Computed values

intermetallic CaMgSn6 in P4/mmm, neutral vacant Sn site (next to 2 Ca, 2 Mg and 8 Sn), 32-atom cell, from the pure elements
functional: PET-OMAD-S (machine-learned potential)
ΔEf: 0.6 eV

NbRhAl2 in P4/mmm
functional: r²SCAN+D3(BJ)-ATM
formation energy per atom: -0.8 eV atom⁻¹

Al2CaB2O7 in R-3c
functional: PBEsol
remark: doubtful
hole effective mass (harmonic mean over directions): 4.411 m₀

Cd2MgSSe2 in Imm2, substitutional Bi impurity at the Se site, 1 in 10
functional: LDA
remark: doubtful
theoretical largest gap near EF: 0.201 eV

titanium indium nitride (Ti3InN) in Pm-3m, substitutional Bi impurity at the In site, 1 in 8
functional: PET-OMat-S (machine-learned potential)
substitutional energy: 0.9 eV

lead cobalt tungsten oxide (Pb2CoWO6) in C2/m, substitutional Ga impurity at the Co site, 1 in 4
functional: r2SCAN
remark: not the ground state; doubtful: the run may have ended in a false, metastable or unconverged electronic or spin state
highest spin moment of any atom: 2.541 Bohr magnetons

sodium manganese oxide (NaMn3O6) in C2/m
functional: MACE-MPA-0 (machine-learned potential)
remark: without LO-TO splitting
highest optical phonon frequency at Γ: 556 cm⁻¹

CaTlTeI, S substituting for I in a sheet, 1 in 9
functional: r2SCAN
lattice parameter a: 4.527 Å
thickness excluding van der Waals radii: 5.540 Å
doped-site bond distance d_avg, averaged over the 3 nearest neighbours: 2.719 Å
ΔA_atom/A_atom: -0.072 %

intermetallic Ta2W3 in R-3m
functional: vdW-DF-cx
remark: doubtful: it includes the strain energy of another functional's geometry
formation energy per atom: -0.1 eV atom⁻¹

intermetallic Ba4Rh2Ag in I-42d, substitutional Cu impurity at the Ag site, 1 in 4
functional: HSE06
substitutional energy: 0.4 eV

intermetallic ZnIn7 in Fm-3m, substitutional Ni impurity at the Zn site, 1 in 4
functional: r²SCAN+rVV10
electronic density of states near the Fermi level (within about 0.4 eV): 0.475 states/eV per atom

SnAsTe3 in R3m
functional: HSE06
theoretical Eg: 0.0 eV